Calculated properties

Within PBEsol, substitutional antimony on the silicon site (site 1 of 2) in LaYSiO5 in Pc (1 in 4) is found to have a substitution energy E_sub of 6.68 eV.
Within evGW0@r2SCAN, Ti3SiO8 in P3m1 is found to have a calculated bandgap of 6.90 eV.